DFT results

tetragonal barium titanate [P4mm, No. 99], substitutional selenium impurity at the oxygen site, on the 1b site with 2 Ti neighbours at a mean 2.05 Å | DD-RSH-CAM (remark: the perfect host is probably unstable at 0 K; a further charge may be stable) | most positive thermodynamically stable charge state 4 e | lowest stable charge state 0.00 e